Calculated properties

zinc-blende gallium phosphide ((110) biaxial strain, ε = -1%) was studied in LDA, where its mean electron effective mass equals 0.33 m_e. When unstrained GaP (zincblende, F-43m) is measured, the electron mass is 0.35 m_e.

GeTiO4 (space group Cmmm) (on the lattice of GeSiO4) was studied in r²SCAN, where its mean electron effective mass equals 0.76 m_e.